Computed values

Within r2SCAN+rVV10, the reaction P-O + HBr → P-Br + H-O of one molecule with one P-O bond in amorphous phosphosilicate with a 1:8 phosphorus-to-silicon atom ratio (represented by Si$_{32}$P$_4$O$_{74}$) (at the transition state for a representative 1.55 Å P–O bond, attacked P coordinated by 4 O, leaving O by 1 P and 1 Si at 152° to the bond) (remark: the glass is a bond-switching model) is found to have a distance between the attacked P and the leaving O of 2.15 Å, a d(P–Br) between the attacked atom and the Br from the molecule of 2.41 Å, a Br–H distance (Br from the molecule, H the transferred atom) of 2.66 Å and a distance d(O–H) between the leaving and transferred atoms of 1.04 Å.
the gas-phase dissociative ionization e⁻ + WCl4(OiPr)2 → WCl3(OiPr)2 + Cl⁺ + 2 e⁻ was studied in PBE0-D3(BJ)//ωB97X-D3(BJ) (remark: not checked against measurements), where its thermodynamic threshold energy at 0 K equals 15.61 eV.
Within HSE06-D3//r2SCAN+rVV10, GeH$_4$ on F-functionalized α-cristobalite SiO$_2$(101) (4.9 F per nm²) (molecular adsorbate, areal density 0.61 nm⁻²) (remark: not checked against measurements) is found to have a binding energy to the surface (negative if bound) of -0.25 eV.
Ba replacing Al (BaAl) in cubic Al$_8$SbAs$_7$ (space group F$\bar{4}$3m, #216) (ordered-alloy host, Wyckoff position 16e, coordinated by 4 As atoms (mean bond length 2.48 Å)) was studied in r2SCAN with HSE06 band edges (remark: this method missed its lab check), where its highest stable charge q equals 0.00 e and its lowest stable defect charge state equals -1 e.